Simulation summary

r2SCAN gives tetragonal RaAcPt$_2$ (space group I4$_1$/amd, No. 141) a net magnetic moment of 0.00 μB per atom.

r2SCAN gives cubic silver iodide (AgI) (space group Fm$\bar{3}$m, No. 225) a net magnetic moment of 0.00 μB per atom.

r2SCAN gives trigonal Sc$_2$MoC$_2$N (space group P$\bar{3}$m1, No. 164) a net magnetic moment of 0.00 μB per atom.

PBE gives cubic antiperovskite manganese copper nitride a net magnetic moment of 0.00 μB per atom.